Simulation summary

When Al₃N₂P (space group Imm2) is calculated with PET-OMat-S (machine-learned potential), the bulk modulus is 137 GPa.

When zinc metaphosphate (space group Cc) (-1% (001) biaxial strain) is calculated with DFT-PBEsol, the calculated smallest direct gap is 4.865 eV.

When Ga₃PSb₂ (space group P3m1) is calculated with DFT-PBEsol, the energy of formation is -0.15 eV/atom.

When Ca₂TlTaO₆ (space group P4/mmm) is calculated with r2SCAN+D3(BJ) (remark: doubtful: the gap is so narrow that the bands may be inverted), the mean electron mass is 0.48 m_e.

When CaCuP (space group P6₃/mmc) is calculated with DFT-r2SCAN, the lowest optical phonon at the zone centre (negative if imaginary) is 102.0 cm⁻¹.

When WReO₆ (space group Fm3̄m) is calculated with DFT-PBE, the density of states within about 0.2 eV of the Fermi level is 0.166 states/eV per atom.

When ordered W₀.₅Mo₀.₅S₂ (space group P6̄m2) is calculated with GLLB-SC, the hole mass (harmonic mean over directions) is 0.760 m_e.

When BiSbSeTe2 (space group Cm) (+4.5% biaxial strain in the (001) plane, other dimensions held) is calculated with PBE+D3(BJ), the energy relative to the unstrained cell is 26.38 meV/atom and the mean in-plane stress, positive in tension is 2.660 GPa.